Formula  System  Theory  Remark  E_seg,min (from a substitutional site in bulk MoSi2, negative if bound) [eV]
Cu substituting for Mo at the (103)[010] symmetric tilt grain boundary in C11b MoSi2  one solute atom per 0.99 nm²  r2SCAN  not checked against measurements  -0.67